LDA run on WNbS2Se2 [P3m1], (0001)-plane biaxial strain: +3% finished: near-Fermi-level density of states (DOS, window half-width ≈ 0.2 eV) = 0.503 states/eV per atom